Simulation summary

According to MS-B86bl, the neutral H interstitial in Cd₄FeOSe₄ (space group No. 82) (vs. pure elements, 30 atoms/cell) (remark: doubtful: it includes the strain energy of another functional's geometry) has a defect formation energy of 0.60 eV.